Calculated properties

Formula	Space group	Case	Functional	Cell volume per atom [Å³ per atom]
tetragonal SrHfAu2	P4/mmm	-	optB86b-vdW	22.8
tetragonal ordered Ba0.25Sr0.75S	P4/mmm	at 2 GPa	MACE-MPA-0 (machine-learned potential)	28.3